crystal & system & functional & remark & result \\
\hline
N on O's site with added F near the interface of amorphous SiO2 on amorphous InGaZnO4 (model 2) & 1.5 Å into the amorphous InGaZnO4 from interface 1 & HISS & one site in one model; includes a wider rearrangement of the stack; an unsure charge correction; its depth differs with its charge; not checked against measurements & binding energy E$_{b}$ referenced to an isolated F atom, positive for a bound state, for the Fermi level at the valence band maximum of amorphous InGaZnO$_{4}$ 0.94 eV; binding energy with respect to atomic F (positive = exothermic binding) at E$_{F}$ = E$_{V}$ + E$_{g}$/2 of amorphous InGaZnO$_{4}$ 2.72 eV \\
an O vacancy with added F near the interface of amorphous HfO2 on amorphous Al2O3 & 0.9 Å into the amorphous Al2O3 from interface 1 & DFT (r2SCAN) & one site in one model; not checked against measurements & binding energy of F relative to a free F atom (positive if bound), charge state +1 before and after binding 7.63 eV; binding energy of F relative to a free F atom (positive if bound), Fermi level at the CBM of amorphous HfO$_{2}$ 5.84 eV \\
nitrogen dangling bond with two Si neighbours and one Ga neighbour plus an added F atom, near the interface of Si$_{3}$N$_{4}$ grown on the polar faces of Al$_{0.25}$Ga$_{0.75}$N & 1.1 Å into amorphous Si$_{3}$N$_{4}$ from interface 1 (metal-polar Al$_{0.25}$Ga$_{0.75}$N(0001)/Si$_{3}$N$_{4}$) & DFT (r2SCAN) & one site in one model; the site was built around H, so may be tight; a lower structure may be missing; a nearby site is lower; a lower state of another sort isn't counted; not checked against measurements & binding energy of F relative to a free F atom (positive if bound), charge state 0 before and after binding 0.76 eV \\